Y5PdAl4 (space group P4/mmm) / DFT-PBEsol / lowest optical phonon at the zone centre (negative if imaginary) 57.56 cm⁻¹
CoPt₅ (space group Cmmm) / MEAM (force field) / lowest optical phonon at the zone centre (negative if imaginary) 105.9 cm⁻¹
MnFe₂Co₃ (space group Cmmm) / DFT-PBEsol / lowest optical phonon at the zone centre (negative if imaginary) 66.59 cm⁻¹
TiNbMnRu (space group P4mm) / DFT-PBEsol / lowest optical phonon at the zone centre (negative if imaginary) 140.1 cm⁻¹
TaPd (space group P4/mmm) / SevenNet-0 (machine-learned potential) / lowest optical phonon at the zone centre (negative if imaginary) 89.32 cm⁻¹
Ta₅Pd (space group P4/mmm) / PET-OMAD-S (machine-learned potential) / lowest optical phonon at the zone centre (negative if imaginary) 69.08 cm⁻¹
TaRh₂Zn (space group I4/mmm) / DFT-PBEsol / lowest optical phonon at the zone centre (negative if imaginary) 133.7 cm⁻¹
MgLaYAl (space group F-43m) / MACE-MPA-0 (machine-learned potential) / lowest optical phonon at the zone centre (negative if imaginary) 120.2 cm⁻¹
BaAl₂Ti₂O₈ (space group P-3) / DFT-PBEsol / lowest optical phonon at the zone centre (negative if imaginary) 81.76 cm⁻¹
HfMo₂N₃ (space group P6₃22) / DFT-PBEsol / lowest optical phonon at the zone centre (negative if imaginary) 121.1 cm⁻¹
CaLaAgSe₃ (space group P2₁/m) / MACE-MPA-0 (machine-learned potential) / lowest optical phonon at the zone centre (negative if imaginary) 42.71 cm⁻¹
In4AlP2Sb3 (space group Cm) / SevenNet-l3i5 (machine-learned potential) / lowest optical phonon at the zone centre (negative if imaginary) 36.89 cm⁻¹
Cu4Al3 (space group R3m) / PET-OMat-S (machine-learned potential) / lowest optical phonon at the zone centre (negative if imaginary) 60.12 cm⁻¹
VSi₂O₆ (space group C2/c) / DFT-PBEsol / lowest optical phonon at the zone centre (negative if imaginary) 97.30 cm⁻¹
Pb₅SSe₂Te₂ (space group I4mm) / DFT-PBEsol / lowest optical phonon at the zone centre (negative if imaginary) -51.61 cm⁻¹
Sc₄CNO₂ (space group I4/mmm) / SevenNet-0 (machine-learned potential) / lowest optical phonon at the zone centre (negative if imaginary) 166.4 cm⁻¹